Calculated properties

| formula | case | functional | remark | core-level Rh 3d5/2 binding energy (from the Fermi level, calibrated to one measured line) [eV] | core-level Rh 3d5/2 binding-energy shift (relative to the substrate's own line) [eV] |
|---|---|---|---|---|---|
| clean (111) surface of rhodium | surface Rh atom (bonded to 9 Rh, and to C and Al of the adsorbate; 0.2 Å above the adsorbate-free surface's top heavy atom) beside intact adsorbed AlMe2(OiPr), coverage 1.01 per nm² | PBEsol ΔSCF on r2SCAN+rVV10 geometries | its lab check passed, but had no case like this; partly dissociated, with a bond stretched by over 18%; at best metastable, as a reacted form is lower | 307.11 | -0.11 |